Computed values

When Ge1 Pr1 Si1 (No. 74) is calculated with r2SCAN, from the optical spectrum, the plasma energy of the free electrons is 5.11 eV.
We ran r2SCAN+rVV10, from the optical spectrum on ScTaGe (P4/nmm) and found that its plasma energy of the free electrons is 3.76 eV.
We ran r2SCAN, from the optical spectrum on Ti2TaC3 (P-3m1) and found that its plasma energy of the free electrons is 5.45 eV.
When Nb1 W5 (No. 65) is calculated with r2SCAN, from the optical spectrum, the plasma energy of the free electrons is 6.86 eV.